At the r2SCANh level, ScGa15Al16As32 in #121 shows a calculated SOC-corrected band gap of 1.87 eV, a density of 4.45 g/cm³ and a signed distance to the hull of all other phases (positive above) of 28 meV/atom.

According to DFT-HSE06, Mn2SiS4 olivine has a calculated energy gap of 2.47 eV.

At the the study of a defect (r2SCAN, against HSE06's band edges) level, the point defect Ni(i) in anatase titanium(IV) oxide in #141 shows a formation energy of the defect with the Fermi level at mid-gap, under growth conditions that favour it of -1.06 eV and an energy to form the interstitial from its elemental reservoir at a mid-gap Fermi level of -1.06 eV.

According to DFT-r2SCAN, the neutral point defect V(Fe) in MgZn2-type ZrFe2 has a net magnetic moment of the vacancy supercell relative to the pristine supercell of -2.56 Bohr magnetons.

According to DFT-r2SCAN, AgCuI2 in I-42d has a B0 of 36 GPa.

At the RPBE level, a (102) slab of BaCu4As3 in #123 shows an adsorption energy of OH calculated with the RPBE functional of -0.30 eV, an adsorption energy of OOH calculated with the RPBE functional of 2.85 eV and an E_ads(OH) − E_ads(OOH) (RPBE) of -3.153 eV.

According to an optimally tuned hybrid with spin-orbit coupling, KGe2N3 in #36 has a calculated energy gap of 3.63 eV.

According to DFT-r2SCAN, RbCu2Sb2 in I4/mmm has a density of 6.29 g/cm³, a signed distance to the hull of all other phases (positive above) of 89 meV/atom, a cohesive energy per atom of 2.89 eV/atom and a total density of states (TDOS) at EF of 0.31 per eV per atom.

According to DFT-r2SCAN, a neutral In vacancy in Zr2Ir3In2 in R-3m (In-rich) has a formation energy of 1.88 eV.

At the DFT-r2SCAN level, a (111) slab of ZrZn2Ga in #123 (remark: on (111), next to Zr) shows a r2SCAN E_act for H2O_ads dissociation of 0.50 eV and a DFT-r2SCAN transition-state energy for bond cleavage in H2O of -0.231 eV.

At the DFT-r2SCAN level, a (0001) slab of In2HfF6 in #164 (against: water) shows an IE (semilocal DFT) of 4.33 eV and an EA (semi-local DFT) of 3.04 eV.

At the r2SCAN+U ΔSCF, scaled to measurement level, CaAlO(BO3) in #37 shows an estimated lowest 4f→5d absorption energy of Ce³⁺ of 3.75 eV.

According to r2SCAN+rVV10, Rb4SnCl6 in R-3c has a density of 3.14 g/cm³, a signed distance to the hull of all other phases (positive above) of 16 meV/atom and a cohesive energy per atom of 3.34 eV/atom.

At the DFT-r2SCAN level, NbGe in #63 shows a B0 of 163 GPa.

According to DFT-r2SCAN, SrPt2Bi2 in #11 has an enthalpy of formation of -0.63 eV/atom.

According to DFT-r2SCAN, Cd4TeSe3 in #215 has a high-frequency dielectric constant ε∞ (r2SCAN) of 6.86.